Computed values

* RbLiMoO4 in Cc, Pb_Li defect, on 1 of 4 sublattice sites: r²SCAN (remark: doubtful: the cell isn't fully relaxed) theoretical largest energy gap near the Fermi level 3.138 eV, theoretical occupied-unoccupied gap 0.272 eV